Simulation summary

α-VO(SO4) by r²SCAN+U+rVV10 → local magnetic moment on V 0.73 μB
Co8Cu (space group I4/mmm) by DFT (r2SCAN) → local magnetic moment on Cu 0.07 μB